First-principles data

With HSE06+BSE, we obtain for zinc blende gallium nitride a refractive index at 589 nm with excitons of 2.456. When it is measured, the refractive index is 2.3 (zinc blende, infrared).

With G0W0+BSE, we obtain for MgB$_{2}$GeN$_{4}$ (I-42m) (under uniaxial strain of +1.2% in the [100] direction) a refractive index at 589 nm with excitons of 2.281.